C20H20MnN6O10 in P-1, #2 | r²SCAN+rVV10 | enthalpy of formation -0.3 eV/atom